{"formula": "triclinic C10H6Br2AgI4N2", "sg": "#2", "case": "external pressure of 3 GPa", "xc": "rVV10", "remark": "doubtful: it relaxed to a cell whose proportions differ from the given one's by over 8%", "average volume per atom [Å3/atom]": 15.6}
{"formula": "tetragonal W3MoO12", "sg": "#107", "xc": "TASK", "energy at which optical absorption first reaches 10 per micrometre [eV]": 2.453, "optical reflectivity at a wavelength of 589 nm [%]": 23.19, "refractive index n (λ = 589 nm)": 2.853, "refractive index n (λ = 193 nm)": 1.277, "k at 193 nm": 1.126}
{"formula": "monoclinic Pb3HfTi2O9", "sg": "#6", "xc": "MACE-MPA-0 (machine-learned potential)", "Voigt–Reuss–Hill shear modulus [GPa]": 28.64, "aggregate Young's modulus Y (VRH) [GPa]": 73.98, "Poisson's ratio (Hill)": 0.291, "isotropic aggregate VP [km/s]": 3.486, "transverse elastic wave velocity in the polycrystal [km/s]": 1.891, "Debye temperature from elastic wave velocities [K]": 258.4}
{"formula": "monoclinic Sc4AsSe4", "sg": "#12", "xc": "DFT (PBEsol)", "lowest zone-center optical phonon frequency (negative if imaginary) [cm-1]": 90.14}
{"formula": "monoclinic C10H10Br4N2Zn", "sg": "#14", "xc": "r2SCAN+D3(BJ)-ATM", "remark": "doubtful", "effective mass of electrons [m0]": 4.47}
{"formula": "tetragonal PrMo2Si2C", "sg": "#123", "xc": "DFT (PBEsol)", "density of electronic states g(E) within roughly 0.2 eV on either side of the Fermi level [states/eV per atom]": 0.504}
{"formula": "tetragonal SrSc2HfO6", "sg": "#123", "xc": "HSEsol", "calculated Eg (direct) [eV]": 2.987}
{"formula": "Ti2NbMn3", "sg": "P4/mmm", "case": "-2.25% uniaxial strain along [001]", "xc": "SCAN", "remark": "doubtful: the k-mesh, or the interpolation on it, may be too coarse", "density of electronic states g(E) within roughly 0.2 eV on either side of the Fermi level [states/eV per atom]": 0.934}
{"formula": "orthorhombic HfSi3C4", "sg": "#38", "case": "ordered, space group Amm2", "xc": "r2SCAN meta-GGA", "calculated VBM–CBM gap [eV]": 1.28}
{"formula": "Ru4IrPdGe2", "sg": "P-4m2", "xc": "SevenNet-l3i5 (machine-learned potential)", "remark": "without LO-TO splitting", "highest Γ-point phonon frequency [cm-1]": 203}
{"formula": "orthorhombic Y4As3Bi", "sg": "#65", "case": "at the lattice parameters of Y4Sb3Bi", "xc": "r2SCAN meta-GGA", "density of electronic states g(E) within roughly 0.2 eV on either side of the Fermi level [states/eV per atom]": 0.069}
{"formula": "trigonal AuAgCu6In4", "sg": "#156", "xc": "r2SCAN meta-GGA", "cell parameter a [Å]": 4.445, "c lattice constant [Å]": 11.20, "ρ [g/cm3]": 9.923, "average nearest-neighbor distance [Å]": 2.641}
{"formula": "tetragonal Cd3HgS3Se", "sg": "#123", "xc": "PET-MAD-S 1.6 (machine-learned potential)", "elastic stiffness c44 [GPa]": 31.62, "Poisson's ratio (Hill)": 0.313, "isotropic aggregate VP [km/s]": 4.072, "transverse elastic wave velocity in the polycrystal [km/s]": 2.126, "Debye temperature from elastic wave velocities [K]": 256.1}
{"formula": "rhombohedral AgInS2", "sg": "#166", "xc": "HISS+SOC", "calculated VBM–CBM gap [eV]": 1.31, "expt.": "AgInS2 (phase not stated): band gap 1.95 eV"}
{"formula": "monoclinic C5H8O3", "sg": "#15", "xc": "r2SCAN+D4", "remark": "doubtful", "harmonic average of the effective mass of holes over crystal directions [m0]": 2.972}
{"formula": "tetragonal TeO2F2", "sg": "#123", "xc": "r2SCAN+D3(BJ)", "calculated VBM–CBM gap [eV]": 1.01}